First-principles data

## Fr2SnCl4 (I4/mmm)
DFT-r2SCAN results
formation energy per atom: -1.8 eV per atom

## SnHf2GeO8 (C222)
SCAN+rVV10 results
formation energy per atom: -2.8 eV per atom

## Hf2NSe (P63/mmc)
DFT-PBEsol results
formation energy per atom: -1.5 eV per atom

## ZnBaAsH (P4/nmm)
PET-MAD-S 1.6 (machine-learned potential) results
formation energy per atom: -0.8 eV per atom

## cubic NbBaO3
MACE-MPA-0 (machine-learned potential) results
formation energy per atom: -2.9 eV per atom

## ZrNbSe4 (P2/m)
rVV10 results
formation energy per atom: -1.0 eV per atom

## ZnLiRbO2 (P3m1)
TM results
formation energy per atom: -1.5 eV per atom

## In2Pd2Co (P3m1)
DFT-r2SCAN results
remark: doubtful
formation energy per atom: -0.2 eV per atom

## AlAu2Ca (P63/mmc)
PET-OMat-S (machine-learned potential) results
formation energy per atom: -0.7 eV per atom

## Pd2CaBaO6 (Amm2)
mBEEF results
formation energy per atom: -1.6 eV per atom

## AlGaIn2Sb4 (Amm2)
PET-OMat-S (machine-learned potential) results
formation energy per atom: -0.1 eV per atom

## Ni2IrNbTa2 (I4mm)
SOGGA results
formation energy per atom: -0.3 eV per atom